At the DFT-r2SCAN level, a 2D form of WTe2 shows an EA of 3.61 eV. At the DFT-HSE06 level, a 2D form of GaSe (2L, θ = 180°, Se atop Ga) shows an EA of 3.44 eV.